Calculated properties

When trigonal CaO2H2(0001) with a cubic DyH2(111) overlayer is calculated with r2SCAN+rVV10 (remark: this method failed a lab check: work of separation), the ideal work of separation is 0.492 J/m2.
When cubic NaH(100) covered by cubic Li2O(111) is calculated with r2SCAN+rVV10 with HSE06 band edges, the VBO (film − the substrate) is -0.517 eV and the CBO (film − the substrate) is 1.25 eV.
When the PbTiO3/CaSnO3 interface grown on Ba0.5Pb0.5TiO3(001) is calculated with a dielectric-dependent hybrid+SOC (remark: this method failed a lab check: barrier for electrons), the CBO (second layer − the first layer) is 0.698 eV.
When Ca on top of BAs(001) is calculated with DFT-r2SCAN, the interface energy is -2.12 J/m2.
When orthorhombic Y3TaO7(100) with a cubic Y2Ti2O7(110) overlayer is calculated with r2SCAN+rVV10, the ideal work of separation is 2.76 J/m2, the shortest distance across the interface is 1.84 Å and the dipole-induced potential shift at the interface is 0.492 eV.
When hexagonal Cr2AlC(0001) with a cubic Ir(111) overlayer is calculated with r2SCAN+rVV10, the ideal work of separation is 6.77 J/m2, the shortest distance across the interface is 2.62 Å and the contact potential difference (CPD) is 0.808 eV.
We ran r2SCAN+rVV10 on Re(0001) in contact with Ta2C(0001) (anti-CdI2 type) and found that its ideal work of separation is 5.76 J/m2, its Wad (capped at 2γ_metal) is 5.76 J/m2, its Young's contact angle is 37.3 ° and its interfacial separation is 2.37 Å.
We ran r2SCAN+rVV10 on rhombohedral RbLaO2(0001) with a cubic KBr(110) overlayer, lattice match 2 and found that its ideal work of separation is 0.226 J/m2, its shortest distance across the interface is 3.30 Å and its dipole-induced potential shift at the interface is 0.236 eV.
We ran HSE06+SOC on the In0.3125Ga0.6875As0.1875Sb0.8125/In0.5Ga0.5Sb interface grown on GaSb(001) and found that its CBO (second layer − the first layer) is 0.217 eV, its VBO (first layer − the second layer) is -0.181 eV, its calculated Eg(first layer) is 0.292 eV and its calculated Eg(second layer) is 0.328 eV.
When the Si0.8125Ge0.1875/Si0.5Ge0.5 interface grown on Si0.75Ge0.25(001) is calculated with HSE06+SOC, the CBO (second layer − the first layer) is 0.193 eV, the VBO (first layer − the second layer) is -0.298 eV, the calculated Eg(first layer) is 1.01 eV and the calculated Eg(second layer) is 0.902 eV.
When orthorhombic Sr3GeO(100) covered by SiO2(100) [I-42d] is calculated with r2SCAN+rVV10 with HSE06 band edges, the VBO (film − the substrate) is -6.60 eV and the CBO (film − the substrate) is 0.570 eV.
When MoS2 on MoTe2 is calculated with HSE06 with r2SCAN's spin-orbit shift, the calculated Eg(bottom layer) is 1.37 eV and the calculated Eg(top layer) is 2.07 eV.
We ran HSE06+SOC on the In0.1875Ga0.8125As0.25Sb0.75/AlAs0.5Sb0.5 interface grown on GaSb(001) and found that its CBO (second layer − the first layer) is 0.475 eV, its VBO (first layer − the second layer) is 0.532 eV, its calculated Eg(first layer) is 0.313 eV and its calculated Eg(second layer) is 1.32 eV.
We ran r2SCAN+rVV10 on P63/mmc Zr(0001) on Fm-3m HfO2(111) and found that its shortest distance across the interface is 2.27 Å and its dipole-induced potential shift at the interface is 0.467 eV.
When the (10-10) surface of ZrTi2W2AlC4 (space group P63/mmc) is calculated with DFT-r2SCAN, the workfunction is 3.95 eV.
We ran r2SCAN+rVV10 on F-43m ZnTe(110) on Fm-3m RbH(110), fit 3 and found that its ideal work of separation is 0.947 J/m2, its shortest distance across the interface is 1.65 Å and its dipole-induced potential shift at the interface is 3.36 eV.